DFT results

With mBJ, we obtain for Cd substituting for Ga in tetragonal ordered In₀.₅Ga₀.₂₅Al₀.₂₅N (space group I-4, tetragonal) (1 in 4) a calculated occupied-unoccupied gap of 0.000 eV.
Calculations on triclinic Sn₂Si₄CGe₅ (space group P1, triclinic) with PBE yield a calculated occupied-unoccupied gap of 0.000 eV.
Calculations on the neutral Sn vacancy in trigonal SnSi₂CGe₂ (space group P3m1, trigonal) (24-atom cell) with PBEsol yield a calculated occupied-unoccupied gap of 0.000 eV.
Calculations on Zr substituting for Bi (site 1 of 2) in GeBi2Sb2Te7 (space group P3m1) (25% Zr) with rev-vdW-DF2 yield a calculated occupied-unoccupied gap of 0.000 eV.
Calculations on a neutral Cd-on-Hg antisite (site 1 of 4) in CdHg3Te4 (space group Pmm2) (32-atom cell) with rev-vdW-DF2 yield a calculated occupied-unoccupied gap of 0.000 eV.
With HSE06, we obtain for neutral interstitial O in cubic WO₃ (space group Pm-3m, cubic) (32-atom cell) a calculated occupied-unoccupied gap of 1.042 eV, a total magnetic moment per cell of 2.002 Bohr magnetons and a maximum spin magnetic moment on a single atom of 1.517 Bohr magnetons.
With RPBE, we obtain for Bi substituting for Ge (site 5 of 5) in monoclinic ordered Sn₀.₁Si₀.₄Ge₀.₅ (space group Cm, monoclinic) (1 in 15) a calculated occupied-unoccupied gap of 0.000 eV.
Calculations on trigonal Ga₃NP₂ (space group P3m1, trigonal) with HSE06+D3(BJ) yield a calculated occupied-unoccupied gap of 0.137 eV.
Calculations on Hg substituting for In in wurtzite InN (1 in 18) with r²SCAN (remark: doubtful: the moment doesn't fit the electron count, so bands are partly filled on this k-mesh) yield a calculated occupied-unoccupied gap of 0.000 eV.
Calculations on the neutral Si vacancy (site 4 of 5) in monoclinic ordered Si₀.₅Ge₀.₅ (space group Cm, monoclinic) (30-atom cell) with PBE yield a calculated occupied-unoccupied gap of 0.000 eV.
Calculations on As substituting for Ge in cubic Ti₄GeC₃ (space group P-43m, cubic) (1 in 4) with LDA yield a calculated occupied-unoccupied gap of 0.000 eV.
Calculations on a neutral O vacancy (next to 1 Sb) in Na2LiSbO4 (space group P-6m2) (under -1% of biaxial strain in the (0001) plane (on the ordered crystal's own axes), 32-atom cell) with HSE06 yield a calculated occupied-unoccupied gap of 0.800 eV.
With rev-vdW-DF2, we obtain for a neutral S-on-Pt antisite in SnPtS4 (space group P3m1) (24-atom cell) a calculated occupied-unoccupied gap of 0.080 eV.
Calculations on neutral As on the Sb site (site 2 of 2) in triclinic In₃As₂Sb (space group P1, triclinic) (24-atom cell) with HSE06 yield a calculated occupied-unoccupied gap of 0.019 eV.
With r²SCAN, we obtain for a neutral Te interstitial in WMoSTe3 (space group P3m1) (24-atom cell) a calculated occupied-unoccupied gap of 0.000 eV.
With SCAN, we obtain for CaAuAs (space group P63/mmc) a calculated occupied-unoccupied gap of 0.000 eV.
Calculations on tetragonal PbGeSi₁₄ (space group P-42m, tetragonal) with optB88-vdW yield a calculated occupied-unoccupied gap of 0.129 eV.
Calculations on Al substituting for Zn in BaZnAsF (space group P4/nmm) (25% Al) with PBE yield a calculated occupied-unoccupied gap of 0.000 eV.
Calculations on neutral Si on the C site (site 3 of 4) in trigonal ordered Sn₀.₂₅Si₀.₇₅C (space group P3m1, trigonal) (under -1.5% of biaxial strain in the (0001) plane (on the ordered crystal's own axes), 32-atom cell) with PBEsol yield a calculated occupied-unoccupied gap of 0.172 eV.
Calculations on C substituting for N (site 2 of 8) in monoclinic TiGe₃Si₂N₈ (space group Pm, monoclinic) (1 in 24) with HSE06 yield a calculated occupied-unoccupied gap of 1.974 eV, a total magnetic moment per cell of 1 Bohr magnetons and a maximum spin magnetic moment on a single atom of 0.376 Bohr magnetons.
Calculations on the neutral Ca vacancy (site 2 of 2) in rhombohedral ordered CaInSb₀.₂₅As₀.₇₅ (space group R3m, rhombohedral) (24-atom cell) with HSE06 yield a calculated occupied-unoccupied gap of 0.000 eV.
With HSE06@PBE, we obtain for Au substituting for Mg in rutile MgF₂ (space group P4₂/mnm, tetragonal) (under +1.5% of biaxial strain in the (001) plane, 1 in 8) a calculated occupied-unoccupied gap of 2.580 eV, a total magnetic moment per cell of 1 Bohr magnetons and a maximum spin magnetic moment on a single atom of 0.652 Bohr magnetons.
With HSEsol, we obtain for InSb-I (remark: doubtful: the run may have ended in a false, metastable or unconverged electronic or spin state) a calculated occupied-unoccupied gap of 0.197 eV.
With vdW-DF, we obtain for Bi substituting for Sn in trigonal ZrSnSe₄ (space group P-3m1, trigonal) (1 in 4) (remark: doubtful: the moment doesn't fit the electron count, so bands are partly filled on this k-mesh) a calculated occupied-unoccupied gap of 0.000 eV.